Calculated properties

formula	system	theory	remark	result
SrO-terminated tetragonal SrTiO3(001), initially bare, with 2.5 O per nm² each replaced by 2 F	reaction O(surface) + F2(g) → 2 F(surface) + 1/2 O2(g), 1.21 nm² cell	HSE06//r2SCAN+rVV10	not checked against measurements	mean reaction energy (from zero up to this coverage) -5.71 eV
initially bare GaN(10-10), after replacing 2.0 N per nm² by 3 Br each	reaction N(surface) + 3 HBr(g) → 3 Br(surface) + NH3(g), 0.99 nm² cell	RPBE//r2SCAN+rVV10	not checked against measurements	mean reaction energy (from zero up to this coverage) -3.17 eV; mean reaction energy (from 1.0 per nm² up to this coverage) -2.88 eV
initially bare rutile GeO2(110), after replacing 8.4 O per nm² by S	reaction O(surface) + H2S(g) → S(surface) + H2O(g), 1.07 nm² cell	RPBE//r2SCAN+rVV10	not checked against measurements; a rebuilt layer, which a real surface needn't reach; sensitive to the slab's thickness	mean reaction energy (from zero up to this coverage) 0.14 eV; mean reaction energy (from 5.6 per nm² up to this coverage) 0.38 eV
initially bare W(110), after adsorbing 7.1 Br per nm²	reaction Br(g) → Br(surface), 0.85 nm² cell	RPBE//r2SCAN+rVV10	r2SCAN+rVV10 missed its lab check	mean reaction energy (from zero up to this coverage) -3.01 eV
m-HfO2(-111), initially bare, θ(HBr) = 10.7 nm⁻²	reaction HBr(g) → HBr(surface, split or whole), 1.31 nm² cell	RPBE//r2SCAN+rVV10	not checked against measurements; a rebuilt layer, which a real surface needn't reach	mean reaction energy (from 6.9 per nm² up to this coverage) 0.06 eV
initially unpassivated iridium (100) surface with sulfur adsorbed to an areal density of 10.2 atoms/nm²	reaction 1/2 S2(g) → S(surface), 1.18 nm² cell	rev-vdW-DF2//r2SCAN+rVV10	r2SCAN+rVV10 missed its lab check	mean reaction energy (from zero up to this coverage) -2.44 eV; mean reaction energy (from 6.8 per nm² up to this coverage) -0.66 eV
initially unpassivated palladium (111) surface with oxygen adsorbed to an areal density of 15.3 atoms/nm²	reaction O(g) → O(surface), 0.79 nm² cell	rev-vdW-DF2//r2SCAN+rVV10	r2SCAN+rVV10 missed its lab check; a rebuilt layer, which a real surface needn't reach; its electronic state is in doubt; r2SCAN+rVV10's magnetism here may be an artefact	mean reaction energy (from zero up to this coverage) -3.91 eV
initially bare Ru(10-10), after adsorbing 13.1 H per nm²	reaction H(g) → H(surface), 0.92 nm² cell	rev-vdW-DF2//r2SCAN+rVV10	r2SCAN+rVV10 missed its lab check; r2SCAN+rVV10's magnetism here may be an artefact	mean reaction energy (from zero up to this coverage) -2.97 eV
initially bare GaAs(110), after adsorbing 3.0 H per nm²	reaction H(g) → H(surface), 1.35 nm² cell	rev-vdW-DF2//r2SCAN+rVV10	r2SCAN+rVV10 missed its lab check on metals	mean reaction energy (from zero up to this coverage) -2.46 eV
initially bare Ag(111), after adsorbing 13.9 N per nm²	reaction 1/2 N2(g) → N(surface), 0.86 nm² cell	RPBE//r2SCAN+rVV10	r2SCAN+rVV10 missed its lab check; a rebuilt layer, which a real surface needn't reach; the slab may be too thin	mean reaction energy (from zero up to this coverage) 3.10 eV; mean reaction energy (from 10.4 per nm² up to this coverage) 3.36 eV
4H-SiC(0001), with one H on each top Si atom, after replacing 1.0 H per nm² by I	reaction H(surface) + 1/2 I2(g) → I(surface) + 1/2 H2(g), 0.98 nm² cell	rev-vdW-DF2//r2SCAN+rVV10	r2SCAN+rVV10 missed its lab check on metals; on the hexagonally stacked one of this polytype's two terraces	mean reaction energy (from zero up to this coverage) -0.82 eV
initially unpassivated niobium (110) surface with iodine adsorbed to an areal density of 1.1 atoms/nm²	reaction 1/2 I2(g) → I(surface), 0.92 nm² cell	RPBE//r2SCAN+rVV10	r2SCAN+rVV10 missed its lab check	mean reaction energy (from zero up to this coverage) -2.44 eV
(100) surface of Si0.5Ge0.5, reconstructed p(2×2) with buckled dimers and initially bare, after adsorbing 1.6 Cl per square nanometre	reaction Cl(g) → Cl(surface), 1.23 nm² cell	RPBE//r2SCAN+rVV10	r2SCAN+rVV10 missed its lab check on metals; one random arrangement of the alloy	mean reaction energy (from zero up to this coverage) -3.40 eV
initially unpassivated gold (100) surface with hydrogen adsorbed to an areal density of 17.8 atoms/nm²	reaction 1/2 H2(g) → H(surface), 1.34 nm² cell	r2SCAN+rVV10	this method missed its lab check; a rebuilt layer, which a real surface needn't reach	mean reaction energy (from zero up to this coverage) 0.17 eV; mean reaction energy (from 11.9 per nm² up to this coverage) 0.41 eV
silicon (111) surface, initially bare with a (2×2) adatom and rest-atom structure, with 7.8 × 10¹⁴ Br atoms/cm² adsorbed	reaction HBr(g) → Br(surface) + 1/2 H2(g), 1.53 nm² cell	rev-vdW-DF2//r2SCAN+rVV10	r2SCAN+rVV10 missed its lab check on metals; a rebuilt layer, which a real surface needn't reach	mean reaction energy (from zero up to this coverage) -1.69 eV
reconstructed hydroxylated (0001) surface of hexagonal La2O3 with 5.0 of its OH groups per nm² replaced by bromine	reaction OH(surface) + 1/2 Br2(g) → Br(surface) + 1/2 O2(g) + 1/2 H2(g), 1.20 nm² cell	RPBE//r2SCAN+rVV10	not checked against measurements; a rebuilt layer, which a real surface needn't reach	mean reaction energy (from zero up to this coverage) 1.07 eV
N-adsorbed NiSi(010) (3.5 atoms/nm² on the bare surface, Pnma setting with b shortest)	reaction 1/2 N2(g) → N(surface), 1.13 nm² cell	r2SCAN+rVV10	not checked against measurements; a rebuilt layer, which a real surface needn't reach; the starting surface has a lower form	mean reaction energy (from zero up to this coverage) -1.23 eV; mean reaction energy (from 0.9 per nm² up to this coverage) -1.25 eV
initially unpassivated molybdenum (211) surface with bromine adsorbed to an areal density of 4.1 atoms/nm²	reaction Br(g) → Br(surface), 0.97 nm² cell	r2SCAN+rVV10	this method missed its lab check; r2SCAN+rVV10's magnetism here may be an artefact	mean reaction energy (from zero up to this coverage) -4.51 eV
reconstructed alpha-cristobalite SiO2(101) slab with NH2, 1.2 NH2 per nm² swapped for F	reaction NH2(surface) + HF(g) → F(surface) + NH3(g), 1.63 nm² cell	RPBE//r2SCAN+rVV10	not checked against measurements; the surface is metastable, as it has a lower form	mean reaction energy (from zero up to this coverage) -0.97 eV; mean reaction energy (from 0.6 per nm² up to this coverage) -1.06 eV
O-covered (11.5 per nm²) rearranged C54-TiSi2(001), starting from the bare surface	reaction O(g) → O(surface), 1.57 nm² cell	rev-vdW-DF2//r2SCAN+rVV10	not checked against measurements; a rebuilt layer, which a real surface needn't reach; r2SCAN+rVV10's magnetism here may be an artefact	mean reaction energy (from zero up to this coverage) -7.12 eV
reconstruction of the clean β-phase Si3N4 (0001) face, decorated with 4.0 chlorine adatoms per nm²	reaction HCl(g) → Cl(surface) + 1/2 H2(g), 1.50 nm² cell	rev-vdW-DF2//r2SCAN+rVV10	not checked against measurements; a rebuilt layer, which a real surface needn't reach; its edge-sharing tetrahedra may be unusually reactive	mean reaction energy (from zero up to this coverage) -1.43 eV
diamond(111), with one H on each top C atom, after adsorbing 13.7 H per nm²	reaction 1/2 H2(g) → H(surface), 0.88 nm² cell	RPBE//r2SCAN+rVV10	r2SCAN+rVV10 missed its lab check on metals; a rebuilt layer, which a real surface needn't reach	mean reaction energy (from zero up to this coverage) -0.16 eV; mean reaction energy (from 9.1 per nm² up to this coverage) -1.09 eV
AlN(10-10) whose top Al and N atoms carry one NH2 and one H respectively, after Br has displaced 4.3 NH2 per nm²	reaction NH2(surface) + HBr(g) → Br(surface) + NH3(g), 0.93 nm² cell	RPA@PBEsol//r2SCAN+rVV10	not checked against measurements	mean reaction energy (from zero up to this coverage) -0.87 eV
rearranged OH-bearing amorphous Al2O3 slab with 1.8 Br atoms per nm² in place of OH	reaction OH(surface) + HBr(g) → Br(surface) + H2O(g), 1.11 nm² cell	rev-vdW-DF2//r2SCAN+rVV10	not checked against measurements; a rebuilt layer, which a real surface needn't reach; one patch of a glass that a learned potential made	mean reaction energy (from 0.9 per nm² up to this coverage) 0.26 eV
initially unpassivated copper (111) surface with bromine adsorbed to an areal density of 18.2 atoms/nm²	reaction HBr(g) → Br(surface) + 1/2 H2(g), 0.66 nm² cell	rev-vdW-DF2//r2SCAN+rVV10	r2SCAN+rVV10 missed its lab check; a lower structure may exist; a rebuilt layer, which a real surface needn't reach	mean reaction energy (from zero up to this coverage) -0.55 eV
MgO(111), fluorinated (13.1 μ-F per nm²), with 2.2 HF adsorbed per nm²	reaction HF(g) → HF(surface, split or whole), 0.92 nm² cell	RPBE//r2SCAN+rVV10	not checked against measurements	mean reaction energy (from zero up to this coverage) -0.06 eV; mean reaction energy (from 1.1 per nm² up to this coverage) -0.10 eV
initially unpassivated ZrN(100) with chlorine adsorbed to an areal density of 7.2 atoms/nm²	reaction HCl(g) → Cl(surface) + 1/2 H2(g), 0.84 nm² cell	rev-vdW-DF2//r2SCAN+rVV10	not checked against measurements	mean reaction energy (from zero up to this coverage) -1.88 eV
initially unpassivated NbN(100) with hydrogen adsorbed to an areal density of 7.7 atoms/nm²	reaction H(g) → H(surface), 0.78 nm² cell	rev-vdW-DF2//r2SCAN+rVV10	not checked against measurements; a rebuilt layer, which a real surface needn't reach	mean reaction energy (from zero up to this coverage) -2.47 eV
initially bare rutile SnO2(110), after replacing 3.1 O per nm² by 2 F each	reaction O(surface) + 2 HF(g) → 2 F(surface) + H2O(g), 1.29 nm² cell	(RPA+rSE)@PBEsol//r2SCAN+rVV10	not checked against measurements; sensitive to the slab's thickness	mean reaction energy (from zero up to this coverage) -1.80 eV
initially bare CoSi2(111), ending in a Si-Co-Si trilayer, after adsorbing 16.4 Cl per nm²	reaction Cl(g) → Cl(surface), 1.10 nm² cell	r2SCAN+rVV10	not checked against measurements; a rebuilt layer, which a real surface needn't reach; r2SCAN+rVV10's magnetism here may be an artefact	mean reaction energy (from zero up to this coverage) -2.98 eV
initially unpassivated rhodium (111) surface with oxygen adsorbed to an areal density of 5.4 atoms/nm²	reaction O(g) → O(surface), 0.75 nm² cell	r2SCAN+rVV10	this method missed its lab check; r2SCAN+rVV10's magnetism here may be an artefact	mean reaction energy (from zero up to this coverage) -4.99 eV
initially bare Co(0001), after adsorbing 1.6 H per nm²	reaction 1/2 H2(g) → H(surface), 0.63 nm² cell	rev-vdW-DF2//r2SCAN+rVV10	r2SCAN+rVV10 missed its lab check	mean reaction energy (from zero up to this coverage) -0.53 eV